Computed values

Compound & Space group & Case & Functional & Remark & Result \\
\hline
PtCu3 & P63/mmc & - & vdW-DF2 & - & volume 14.3 Å³/atom \\
Mg3Cu2In & P4/mmm & (001) biaxial strain, ε = +1.5% & HSE12 & doubtful: this method may have relaxed the cell to another structure than the given one & lowest optical phonon at the zone centre (negative if imaginary) 66.52 cm⁻¹ \\
Sn2GeSe3 & P3m1 & (11-20) biaxial strain, ε = +0.8% & SOGGA11 & - & volume 24.2 Å³/atom \\
ZrNbGaC & P-6m2 & - & DFT (LDA) & - & formation energy -0.73 eV/atom \\
Cs2SnHgBr6 & R-3 & - & DFT-HSE06 & - & electron effective mass 0.21 m_e \\
CuSc2O & R3m & (0001) biaxial strain, ε = -3% & DFT-PBEsol & - & density of states within about 0.2 eV of the Fermi level 0.884 states/eV per atom; mean Fermi velocity 2.241 10⁵ m/s; energy relative to the unstrained cell 17.06 meV/atom; mean in-plane stress, positive in tension -6.562 GPa \\
Zn4Hf3SnO12 & P-1 & - & r2SCAN+D3(BJ) & doubtful: it includes the strain energy of another functional's geometry & energy of mixing from ZnHfO3 and ZnSnO3 in the Pnma structure 0.011 meV/atom \\
InAl4SbAs4 & Imm2 & (001) biaxial strain, ε = +1.5% & sX-LDA & - & calculated smallest direct gap 1.215 eV \\